Calculated properties

| formula | case | functional | remark | infrared intensity (per cell, summed over both in-plane directions) [km/mol] |
|---|---|---|---|---|
| amorphous SiO2 with 4.1 OH per nm² | band of the C-H stretch of CH bonded to two C and Ru (5 modes per cell) at the reacting site before the step O-H* + O-Ru(C5H5)* → (O)2Ru* + CpH (earlier: RuCp2 binds at O-H and loses Cp as CpH), 1.5 nm² cell | DFT-PBEsol | not checked against measurements; one small patch, and a learned potential made the glass; rough, from few k-points | 2.0 |